Simulation summary

* RuIr₃ (space group Pm3̄m, No. 221): PBEsol+DMFT largest lasting moment of a d shell in the paramagnet 0.107 μB, largest instantaneous moment of a d shell 1.560 μB, mass enhancement of the quasiparticles 1.061
* ZrIr₂Co (space group P4/mmm, No. 123), (100) plane strained biaxially by -3.6%: PBEsol+DMFT largest lasting moment of a d shell in the paramagnet 0.383 μB, largest instantaneous moment of a d shell 1.514 μB, mass enhancement of the quasiparticles 1.338
* Mn₇Co (space group R3̄m, No. 166): PBEsol+DMFT largest lasting moment of a d shell in the paramagnet 3.645 μB, largest instantaneous moment of a d shell 3.778 μB
* LaFeCN (space group P4/nmm), at 15 GPa: PBEsol+DMFT largest lasting moment of a d shell in the paramagnet 0.228 μB, largest instantaneous moment of a d shell 1.722 μB, mass enhancement of the quasiparticles 1.371
* V₄AgAuS₈ (space group Cm, No. 8): PBEsol+DMFT largest lasting moment of a d shell in the paramagnet 0.482 μB, largest instantaneous moment of a d shell 1.847 μB, mass enhancement of the quasiparticles 1.543
* CaMg₂NiSe₄ (space group Fmmm, No. 69): PBEsol+DMFT largest lasting moment of a d shell in the paramagnet 0.508 μB, largest instantaneous moment of a d shell 1.154 μB, mass enhancement of the quasiparticles 1.911
* Zr₂TiVS₈ (space group P3̄m1, No. 164), P = 1 GPa: PBEsol+DMFT largest lasting moment of a d shell in the paramagnet 0.938 μB, largest instantaneous moment of a d shell 1.910 μB, mass enhancement of the quasiparticles 1.834
* Ni₃N (space group P6₃22, No. 182), uniaxial strain ∥ [112̄0]: -3%: PBEsol+DMFT largest lasting moment of a d shell in the paramagnet 0.094 μB, largest instantaneous moment of a d shell 1.072 μB, mass enhancement of the quasiparticles 1.537
* MoCrIr₆ (space group P4/mmm, No. 123), uniaxial strain ∥ [100]: -1.5%: PBEsol+DMFT largest lasting moment of a d shell in the paramagnet 1.653 μB, largest instantaneous moment of a d shell 2.543 μB, mass enhancement of the quasiparticles 2.085
* Mn₅S₆ (space group P3̄1c, No. 163): PBEsol+DMFT (remark: not the ground state) largest lasting moment of a d shell in the paramagnet 4.305 μB, largest instantaneous moment of a d shell 4.378 μB
* ordered HfIrCoIn₀.₅Al₀.₅ (space group P4̄m2, No. 115): PBEsol+DMFT largest lasting moment of a d shell in the paramagnet 0.723 μB, largest instantaneous moment of a d shell 1.520 μB, mass enhancement of the quasiparticles 2.298
* Fe5Co2Pt2Ni (space group P4mm): PBEsol+DMFT largest lasting moment of a d shell in the paramagnet 2.549 μB, largest instantaneous moment of a d shell 2.790 μB
* Ir₃Co₄ (space group Imm2, No. 44): PBEsol+DMFT (remark: not the ground state) largest lasting moment of a d shell in the paramagnet 0.818 μB, largest instantaneous moment of a d shell 1.640 μB, mass enhancement of the quasiparticles 1.919
* Ti₃V₂N₄ (space group C2/m, No. 12), P = 4 GPa: PBEsol+DMFT largest lasting moment of a d shell in the paramagnet 0.109 μB, largest instantaneous moment of a d shell 1.800 μB, mass enhancement of the quasiparticles 1.230
* Mo2V2FeCoGa2 (space group P-4m2), on the lattice of Mo2Mn2FeCoGa2: PBEsol+DMFT largest lasting moment of a d shell in the paramagnet 0.954 μB, largest instantaneous moment of a d shell 2.019 μB, mass enhancement of the quasiparticles 1.672
* LaMnRuP₂ (space group F222, No. 22): PBEsol+DMFT largest lasting moment of a d shell in the paramagnet 0.387 μB, largest instantaneous moment of a d shell 1.940 μB, mass enhancement of the quasiparticles 1.245
* ScTiP₂ (space group R3̄m, No. 166), in the unit cell of ScHfP₂: PBEsol+DMFT largest lasting moment of a d shell in the paramagnet 0.185 μB, largest instantaneous moment of a d shell 1.575 μB, mass enhancement of the quasiparticles 1.175
* MnTa₂Se₄ (space group C2/m, No. 12): PBEsol+DMFT largest lasting moment of a d shell in the paramagnet 4.079 μB, largest instantaneous moment of a d shell 4.155 μB
* WRu₂Co (space group R3̄m, No. 166): PBEsol+DMFT largest lasting moment of a d shell in the paramagnet 1.043 μB, largest instantaneous moment of a d shell 1.742 μB, mass enhancement of the quasiparticles 1.891
* Fe₂Pd₃Ni₃ (space group Pmmm, No. 47), (001) plane strained biaxially by -2%: PBEsol+DMFT largest lasting moment of a d shell in the paramagnet 2.774 μB, largest instantaneous moment of a d shell 2.924 μB
* Fe₅Co₂Ni (space group I4/mmm, No. 139): PBEsol+DMFT largest lasting moment of a d shell in the paramagnet 2.345 μB, largest instantaneous moment of a d shell 2.639 μB
* V₂Co₃Ni₃ (space group Pmmm, No. 47): PBEsol+DMFT largest lasting moment of a d shell in the paramagnet 0.248 μB, largest instantaneous moment of a d shell 1.879 μB, mass enhancement of the quasiparticles 1.560
* Ti₃Te₄ (space group R3̄, No. 148), (0001) plane strained biaxially by -2%: PBEsol+DMFT largest lasting moment of a d shell in the paramagnet 0.286 μB, largest instantaneous moment of a d shell 1.625 μB
* PtV₂S₆ (space group C2/m, No. 12), P = 6 GPa: PBEsol+DMFT largest lasting moment of a d shell in the paramagnet 0.054 μB, largest instantaneous moment of a d shell 1.749 μB, mass enhancement of the quasiparticles 1.058